DFT results

[r2SCAN+rVV10] hexagonal TaB₂(101̄2)/tetragonal ZnF₂(100) (remark: this method failed a lab check: work of separation): work of separation = 1.59 J/m²
[r2SCAN+rVV10] R3m Ga3PO7(11-20) on 4H SiC(10-10): work of separation = 2.89 J/m², shortest distance across = 1.62 Å, interface dipole = -0.614 eV
[r2SCAN+rVV10] Cu(001)/CuAlO₂(011̄2) stack (remark: this method failed a lab check: a work of adhesion's change between two substrates): work of separation = 1.32 J/m², work of adhesion (at most twice the metal's surface energy) = 1.32 J/m², contact angle = 110 degrees
[r2SCAN+rVV10] body-centered tetragonal In(101)/cubic CuI(111)A, fit 2 (remark: this method failed a lab check: work of separation): work of separation = 0.587 J/m²
[r2SCAN+rVV10] cubic Ge(110)/cubic IrP₃(110), fit 2: work of separation = 2.23 J/m², shortest distance across = 2.34 Å, interface dipole = 0.125 eV
[r2SCAN+rVV10] MAX-phase Ti₂GaN(0001)/4H SiC(101̄0) (remark: this method failed a lab check: work of separation): work of separation = 4.66 J/m²
[r2SCAN+rVV10] body-centered tetragonal In(110)/tetragonal SnO₂(100), fit 3 (remark: this method failed a lab check: work of separation): work of separation = 1.02 J/m²
[r2SCAN+rVV10] fcc Ag(100)/trirutile MgSb₂O₆(001), fit 2 (remark: this method failed a lab check: work of separation): work of separation = 1.65 J/m²